At the r2SCAN level, a neutral Sb interstitial in Al5GaSb6 (#156) (calculated in a cell of 36 atoms) (remark: doubtful: the moment doesn't fit the electron count, so bands are partly filled on this k-mesh) shows a total spin magnetic moment of the cell of 0.556 μB and a maximum atom-resolved spin moment of 0.095 μB.
At the vdW-DF-C09 level, the neutral P vacancy (next to 4 Nb and 2 Ta) in ordered Ta0.5Nb0.5P (#44) (calculated in a cell of 36 atoms) (remark: doubtful) shows a total spin magnetic moment of the cell of 0.004 μB and a maximum atom-resolved spin moment of 0.000 μB.
At the LAK level, Sn replacing Al (6-fold site) in andalusite (Al2O5Si) (1 out of 8) (remark: doubtful: the moment doesn't fit the electron count, so bands are partly filled on this k-mesh) shows a total spin magnetic moment of the cell of 0.500 μB and a maximum atom-resolved spin moment of 0.187 μB.
According to PBE+D3(BJ), Si replacing Al in K2AlF5 (dipotassium pentafluoroaluminate) (#123) (1 out of 4) (remark: doubtful) has a total spin magnetic moment of the cell of 0.000 μB and a maximum atom-resolved spin moment of 0.000 μB.